We ran SOGGA on Cd4SnO5 (space group R3m) (at 8 GPa) and found that its density of states N(E) averaged over approximately EF ± 0.2 eV is 0.115 states/eV per atom.

When Ti2Ag (space group I4/mmm) is calculated with r2SCAN+SOC, the density of states N(E) averaged over approximately EF ± 0.2 eV is 0.603 states/eV per atom.

When Pt3Se4 (space group C2/m) is calculated with HSE06, the density of states N(E) averaged over approximately EF ± 0.2 eV is 0.283 states/eV per atom.

We ran r²SCAN on tetragonal Sr4Zn (space group I4/mmm, tetragonal) ((100) in-plane biaxial strain of +2.4%) and found that its density of states N(E) averaged over approximately EF ± 0.2 eV is 1.046 states/eV per atom, its strain-induced change in total energy is 6.991 meV/atom and its half-trace of the in-plane stress tensor (compression negative) is 0.946 GPa.

We ran r²SCAN on hexagonal Ba2Cu2PAs (space group P-6m2, hexagonal) and found that its density of states N(E) averaged over approximately EF ± 0.2 eV is 0.098 states/eV per atom.

We ran optB88-vdW on Sc5Co4Ga (space group P4/mmm) and found that its density of states N(E) averaged over approximately EF ± 0.2 eV is 0.542 states/eV per atom, its spin polarisation in the vicinity of the Fermi level is 16.13 % and its maximum atom-resolved spin moment is 0.447 μB.

We ran LDA on orthorhombic Sc4SnSe3 (space group Cmmm, orthorhombic) and found that its density of states N(E) averaged over approximately EF ± 0.2 eV is 0.489 states/eV per atom.

When monoclinic FeCo3Si2 (space group C2/m, monoclinic) (at 10 GPa) is calculated with HSE06, the density of states N(E) averaged over approximately EF ± 0.2 eV is 0.092 states/eV per atom, the spin polarisation in the vicinity of the Fermi level is 100 % and the maximum atom-resolved spin moment is 3.303 μB.

When hexagonal WNi7 (space group P-6m2, hexagonal) is calculated with PBEsol+SOC, the density of states N(E) averaged over approximately EF ± 0.2 eV is 1.044 states/eV per atom.

When Ti2VSSe5 (space group P3m1) (+4.5% shear strain between [11-20] and [1-100]) is calculated with LDA, the density of states N(E) averaged over approximately EF ± 0.2 eV is 0.411 states/eV per atom, the spin polarisation in the vicinity of the Fermi level is 26.74 % and the maximum atom-resolved spin moment is 1.056 μB.

When Ni2AuSn4 (space group R-3m) is calculated with WC, the density of states N(E) averaged over approximately EF ± 0.2 eV is 0.381 states/eV per atom.

When tetragonal LiSr2RuO6 (space group I4/m, tetragonal) is calculated with r2SCAN+SOC, the density of states N(E) averaged over approximately EF ± 0.2 eV is 0.367 states/eV per atom, the maximum atom-resolved spin moment is 0.713 μB and the largest magnitude of the atomic orbital moment μL is 0.075 μB.

We ran PBEsol on tetragonal ZrNi2As2 (space group I4/mmm, tetragonal) and found that its density of states N(E) averaged over approximately EF ± 0.2 eV is 0.528 states/eV per atom.

When tetragonal Fe4IrGa5 (space group P4/mmm, tetragonal) is calculated with r²SCAN, the density of states N(E) averaged over approximately EF ± 0.2 eV is 0.764 states/eV per atom, the spin polarisation in the vicinity of the Fermi level is -58.82 % and the maximum atom-resolved spin moment is 2.187 μB.

When tetragonal MoRh3Al2 (space group P4/mmm, tetragonal) (under uniaxial strain of +1.5% in the [001] direction, other dimensions fixed) is calculated with HSE06 (remark: doubtful: the average over energy may be far from the value at the Fermi level itself, and can even change the other way), the density of states N(E) averaged over approximately EF ± 0.2 eV is 0.202 states/eV per atom.

We ran MS-PBEl on NiCuAl2 (space group Imm2) and found that its density of states N(E) averaged over approximately EF ± 0.2 eV is 0.390 states/eV per atom and its average band velocity magnitude at EF is 6.543 10⁵ m/s.

When tetragonal TaV5Rh2 (space group P-4m2, tetragonal) is calculated with LDA (remark: doubtful: the average over energy may be far from the value at the Fermi level itself, and can even change the other way), the density of states N(E) averaged over approximately EF ± 0.2 eV is 0.849 states/eV per atom.

We ran PBEsol on tetragonal Co3Ni2Si5 (space group P4/mmm, tetragonal) and found that its density of states N(E) averaged over approximately EF ± 0.2 eV is 0.636 states/eV per atom, its spin polarisation in the vicinity of the Fermi level is -33.06 %, its single-crystal elastic constant C11 is 224.2 GPa, its single-crystal elastic constant C12 is 233.0 GPa, its single-crystal elastic constant C13 is 204.8 GPa and its single-crystal elastic constant C33 is 220.4 GPa.

We ran r²SCAN on Hf3MoC4 (space group I4/mmm) and found that its density of states N(E) averaged over approximately EF ± 0.2 eV is 0.331 states/eV per atom, its GH is 200.7 GPa, its modulus of elasticity (Hill average) is 481.7 GPa, its single-crystal elastic constant C11 is 574.5 GPa, its single-crystal elastic constant C12 is 119.8 GPa and its single-crystal elastic constant C13 is 116.8 GPa.

When hexagonal Hf2S (space group P6_3/mmc, hexagonal) ([0001], [11-20] shear strain component = +1.5%) is calculated with PBEsol, the density of states N(E) averaged over approximately EF ± 0.2 eV is 0.457 states/eV per atom, the strain-induced change in total energy is 1.403 meV/atom and the τ_shear is 1.579 GPa.

When CaLaFe4Si4 (space group P4/mmm) (on the lattice of CaLaFe4Ge4) is calculated with MS-PBEl, the density of states N(E) averaged over approximately EF ± 0.2 eV is 0.888 states/eV per atom.

We ran PBEsol on tetragonal YAg2In2 (space group I4/mmm, tetragonal) and found that its density of states N(E) averaged over approximately EF ± 0.2 eV is 0.479 states/eV per atom, its single-crystal elastic constant C11 is 70.57 GPa, its single-crystal elastic constant C12 is 98.98 GPa, its single-crystal elastic constant C13 is 67.66 GPa, its single-crystal elastic constant C33 is 116.0 GPa and its single-crystal elastic constant C44 is 25.09 GPa.

When B2 HfRu (space group Pm-3m, cubic) is calculated with WC, the density of states N(E) averaged over approximately EF ± 0.2 eV is 0.235 states/eV per atom, the average band velocity magnitude at EF is 7.027 10⁵ m/s, the GH is 105.5 GPa, the modulus of elasticity (Hill average) is 272.6 GPa, the single-crystal elastic constant C11 is 406.7 GPa and the single-crystal elastic constant C12 is 124.2 GPa.

When monoclinic CuAu5 (space group C2/m, monoclinic) is calculated with PBEsol, the density of states N(E) averaged over approximately EF ± 0.2 eV is 0.285 states/eV per atom.